Calculated properties

Crystal  Symmetry  Theory  Average hole effective mass (r2SCAN) [m_0]  Electron density-of-states effective mass [m_0]  Effective electron mass m_n* in the direction of lowest mass [m_0]  Electron effective mass in the heaviest direction [m_0]  Energy separation to the next conduction band at the CBM [eV]  m*_DOS,h [m_0]
KLuO2  R-3m  a calculation of effective masses (r2SCAN on HSE06's structure, without spin-orbit coupling)  1.69  1.25  0.58  0.61  2.13  3.53